DFT results

formula  symmetry  theory  ΔE_mix vs. Cm InGa2Te2Se and Cm InGa2S2Se [meV per atom]
Ga4In2S3Se2Te  Cm  rev-vdW-DF2  10.10